Compound  Symmetry  System  Theory  Remark  Result
CaNi₄Sn₂  I4/mcm, #140  r2SCAN-relaxed structure  HSE06  -  a-axis ρ₀λ figure of merit in the constant-mean-free-path approximation 21.4 ×10⁻¹⁶ Ω m²; ρ₀λ product along c (constant mean free path approximation) 10.3 ×10⁻¹⁶ Ω m²; ρ·λ (constant-MFP model, with ρ taken as 3/Tr σ) 15.7 ×10⁻¹⁶ Ω m²
CH₃OH adsorbed on Ir(111) already carrying 7.8 Cl adatoms per square nanometre  -  slab area 1.03 × 10⁻¹⁴ cm² per cell  rev-vdW-DF2  the layer rearranges into a higher form than its reference, and a lower one may exist; the search may have missed a lower arrangement of the layer  adsorbate net charge from Bader charge analysis 0.13 e; adsorbate-induced work function change -0.56 eV; highest harmonic vibrational frequency of the adsorbate 3085 cm⁻¹
phosphorus-doped 3C-SiC (F-43m) with [P_Si] = 7.6×10²⁰ cm⁻³ (1.56% of that sublattice)  -  periodic charge-neutral doping, pristine r2SCAN lattice constants, SOC not included  r2SCAN  not checked against measurements  energy shift of the top of the valence band on doping, with the cores of the host atoms lined up -0.022 eV; fraction of spectral weight preserved at the valence band edge 98 %; projection of the VBM state onto P 0.3 %; host-core-aligned shift of the conduction band minimum (CBM) with doping -0.037 eV; spectral weight retained by the conduction band edge 99 %; projection of the CBM state onto P 2.5 %
beta-Si₃N₄  -  Sb replacing N, N site, CN = 3 (Si), d_avg = 1.74 Å, M = 1 μB (q = +3), 0 μB (q = +2), metastable at q = +2  HISS  it has rearranged away from the named sites; such values missed their lab check  relaxation energy in charge state +3, from the equilibrium geometry of charge state +2 0.87 eV; S (q = +3, from the q = +2 geometry) 20; ħΩ (charge +3, +3/+2 configuration coordinate) 37 meV; relaxation energy in charge state +2, from the equilibrium geometry of charge state +3 0.91 eV; S (q = +2, from the q = +3 geometry) 20; ħΩ (charge +2, +3/+2 configuration coordinate) 39 meV
gaseous nBuOH  -  name: 1-butanol  ωB97M-V//ωB97X-D3(BJ)  -  vertical ionization potential 10.39 eV
gaseous Cr(CO)4  -  name: tetracarbonylchromium  PBE0-D3(BJ)//ωB97X-D3(BJ)  -  vertical ionization potential 8.03 eV
gas-phase EI fragmentation BH(NH₂) + e⁻ → [B(NH₂)]⁺ + H + 2e⁻  -  -  ωB97M-V//ωB97X-D3(BJ)  not checked against measurements  0 K thermochemical threshold energy 11.89 eV
C2* → 2 C* on the Si-terminated CoSi₂(111) surface  -  -  r²SCAN+rVV10//rev-vdW-DF2  not checked against measurements; the surface itself rearranges  surface reaction energy ΔE, each adsorbate in its own cell 1.62 eV